Calculations on an isolated sheet of BiSbCl$_6$ with LAK yield an electron affinity χ of 4.01 eV. With HSEsol, we obtain for an isolated sheet of Bi$_2$SbAsSe$_3$Te$_3$ (remark: doubtful) an electron affinity χ of 4.74 eV. With DFT (PBEsol), we obtain for InB$_2$N$_3$ (Cmc2$_1$) (-0.75% biaxial strain in the (100) plane) a strain energy of 2.143 meV per atom and a direction-averaged in-plane stress σ$_{ip}$ (positive for tension) of -5.579 GPa. With DFT (PBE), we obtain for CoTbSi (Pnma) a volume of 16.7 Å^3/atom.